Simulation summary

Calculations on a surface Ti atom (bonded to 5 O, and to O of the adsorbate; 1.6 Å below the adsorbate-free surface's top heavy atom) beside the adsorbed product of the step OH* + HCOOH → O2CH* + H2O on surface-hydroxylated anatase TiO2(001) (4.7 OH_t/nm²) (coverage 0.78 per nm²) with PBEsol ΔSCF on r2SCAN+rVV10 geometries (remark: the real surface's full reconstruction is left out; its calibration, in a metal, may not carry over; the product may have lower forms; less sure for a transition metal in a compound) yield a binding energy Eb of the titanium 2p3/2 level with respect to the vacuum level of the surface without adsorbates (calibrated to one measured line) of 463.16 eV. With PBEsol ΔSCF on r2SCAN+rVV10 geometries, we obtain for a surface Ti atom (bonded to 7 Si, and to N of the adsorbate; 0.3 Å above the adsorbate-free surface's top heavy atom) beside intact adsorbed W(NtBu)2(NMe2)2 on clean (001) face of TiSi2 in the C54 structure (coverage 0.64 per nm²) (remark: its lab check passed, but had no case like this; the thin slab distorts; the surface is metastable, as it has a lower form; partly dissociated, with a bond stretched by over 18%; its calibration, in a metal, may not carry over; a bond of the surface opens) a Ti 2p3/2 BE (vs. EF, one-point calibration to experiment) of 454.09 eV. Calculations on a surface Ti atom (bonded to 3 O and 3 N, and to C of the adsorbate; 0.9 Å below the adsorbate-free surface's top heavy atom) beside intact adsorbed CF2 on TiN(111), with a full layer of O in the places of the next N, and H on one O in three (coverage 1.08 per nm²) with RPBE ΔSCF on r2SCAN+rVV10 geometries (remark: its lab check passed, but had no case like this; an idealized termination; its calibration, in a metal, may not carry over; at best metastable, as a reacted form is lower) yield a Ti 2p3/2 BE (vs. EF, one-point calibration to experiment) of 454.96 eV.